Calculated properties

crystal  symmetry  case  method  remark  result
InCu3O2  R-3m  under biaxial strain of -0.8% in the (0001) plane  PET-OMAD-S (machine-learned potential)  -  energy difference ΔE with respect to the unstrained lattice 0.358 meV atom⁻¹; average in-plane stress (tensile positive) -0.474 GPa
MgZnCl4  P-4m2  +1% strain applied along the [110] axis  r²SCAN+D3(BJ)  -  energy difference ΔE with respect to the unstrained lattice 0.112 meV atom⁻¹; σ (uniaxial, tension positive) 0.155 GPa
AgIn  C2/m  under biaxial strain of -1.5% in the (001) plane  r2SCAN meta-GGA  doubtful  energy difference ΔE with respect to the unstrained lattice 2.825 meV atom⁻¹
MgCdSSe  R3m  ε = +2.4% along [0001], all other strain components zero  PET-OMat-S (machine-learned potential)  -  energy difference ΔE with respect to the unstrained lattice 3.954 meV atom⁻¹; σ (uniaxial, tension positive) 1.953 GPa
In3AlP2Sb2  R3m  +1% uniaxial strain along [11-20]  r2SCAN meta-GGA  -  energy difference ΔE with respect to the unstrained lattice 0.409 meV atom⁻¹; σ (uniaxial, tension positive) 0.581 GPa
In3Al3AsSb5  Pmm2  (001) in-plane biaxial strain of +2%, no out-of-plane cell relaxation  MACE-MPA-0+D3(BJ) (machine-learned potential)  -  energy difference ΔE with respect to the unstrained lattice 8.386 meV atom⁻¹; average in-plane stress (tensile positive) 2.099 GPa
lithium hafnate  C2/m  (001) in-plane biaxial strain of +3%, no out-of-plane cell relaxation  DFT-LDA  -  energy difference ΔE with respect to the unstrained lattice 19.36 meV atom⁻¹; average in-plane stress (tensile positive) 9.903 GPa
GaAlO3  R32  ε = +3.6% along [0001], all other strain components zero  PET-OMAD-S+D3(BJ) (machine-learned potential)  -  energy difference ΔE with respect to the unstrained lattice 13.38 meV atom⁻¹; σ (uniaxial, tension positive) 13.03 GPa
zinc-blende ZnS  F-43m  +1% biaxial strain in the (111) plane, other dimensions held  Stillinger-Weber (force field)  -  energy difference ΔE with respect to the unstrained lattice 1.983 meV atom⁻¹; average in-plane stress (tensile positive) 1.558 GPa
Zr3TiO8  I-42m  (001) in-plane biaxial strain of +2%, no out-of-plane cell relaxation  PET-OMat-S (machine-learned potential)  -  energy difference ΔE with respect to the unstrained lattice 14.13 meV atom⁻¹; average in-plane stress (tensile positive) 9.585 GPa
LiCuBr2  P-4m2  under biaxial strain of +0.75% in the (001) plane  PBE+D3  doubtful: it relaxed to a cell whose proportions differ from the given one's by over 8%  energy difference ΔE with respect to the unstrained lattice 0.077 meV atom⁻¹; average in-plane stress (tensile positive) 0.075 GPa
LaPd2  P6/mmm  under biaxial strain of -1% in the (0001) plane  DFT (PBEsol)  doubtful  energy difference ΔE with respect to the unstrained lattice 2.558 meV atom⁻¹
Ag2AsO3F  C2/c  -1.5% uniaxial strain along [100]  DFT (PBEsol)  -  energy difference ΔE with respect to the unstrained lattice 0.349 meV atom⁻¹; σ (uniaxial, tension positive) -0.371 GPa
TiWCo4  F-43m  +0.75% biaxial strain in the (111) plane  MACE-MPA-0 (machine-learned potential)  -  energy difference ΔE with respect to the unstrained lattice 1.435 meV atom⁻¹; average in-plane stress (tensile positive) 2.477 GPa
wurtzite gallium arsenide  P6_3mc  under biaxial strain of +3% in the (0001) plane  MACE-MPA-0 (machine-learned potential)  -  energy difference ΔE with respect to the unstrained lattice 17.65 meV atom⁻¹; average in-plane stress (tensile positive) 3.707 GPa
FeOCl-type titanium nitride bromide  -  -3% strain applied along the [001] axis  PBE+D3(BJ)  -  energy difference ΔE with respect to the unstrained lattice 2.013 meV atom⁻¹; σ (uniaxial, tension positive) -1.158 GPa